compound & space group & system & measured & theory & computed band-gap energy [eV] \\
\hline
BiFO & P63mc & - & BiFO (P4/nmm): band gap = 3.4 eV & DD-PBE0 & 4.3 \\
Al2GeMgN4 & I-42m & - & - & B3LYP & 5.2 \\
NiPdSrZn & R3m & - & - & GGA-PBEsol & 0.0 \\
BaSrAsI & R3m & +0.8% biaxial strain in the (11-20) plane & - & HSE & 2.1 \\
Al4Cu3W & Cmmm & - & - & vdW-DF3-opt1 & 0.0 \\
Co2Ga3Ir & P4/mmm & - & - & HSE03 & 0.0 \\
Mg2Sn & P63/mmc & on the lattice of Mg2Ga & unstrained Mg2Sn (Fm-3m): band gap = 0.2 eV & HSE & 0.0 \\
ordered Cs1.5Li1.5Sb & R-3m & - & - & DD-r2SCANH & 2.3 \\